Computed values

## SbSeBr (space group P21/m)
HSE06+D3 results
⟨d⟩ from the Sb site to its 6 NNs: 2.911 angstrom

## AuBa2N (space group R-3m, No. 166)
PET-MAD-S 1.6 (machine-learned potential) results
isotropic shear modulus μ (Hill approximation): 12.22 GPa
polycrystalline Young's modulus (Hill): 33.11 GPa
elastic constant C11: 50.60 GPa
elastic constant C12: 29.56 GPa
elastic constant C13: 28.70 GPa
elastic constant C33: 68.49 GPa

## ordered Sn0.5Ge0.5 (space group Cm, No. 8)
hybrid DFT (HSE06) results
volume per atom: 28.7 Å³ per atom

## ordered MgS0.5Se0.5 (space group R-3m, No. 166), under 5 GPa
DFT (r2SCAN) results
ΔV/V0: -5.823 %

## Na3Li3TePo2 (space group Imm2), +2.25% uniaxial strain along [001]
PBEsol+D3(BJ) results
volume per atom: 27.6 Å³ per atom

## SnCoLa3 (space group Pm-3m, No. 221)
DFT (r2SCAN) results
E_f: -0.47 eV/atom

## Cd3MgS2Te2 (space group R3m)
DFT-PBEsol results
isotropic shear modulus μ (Hill approximation): 14.58 GPa
polycrystalline Young's modulus (Hill): 39.67 GPa
elastic constant C11: 70.47 GPa
elastic constant C12: 36.00 GPa
elastic constant C13: 33.23 GPa
elastic constant C33: 79.18 GPa

## Ni5Co (space group P4/mmm, No. 123)
MEAM (force field) results
wavenumber of the lowest-lying optical phonon at the Brillouin zone centre (negative if imaginary): 109.7 cm^-1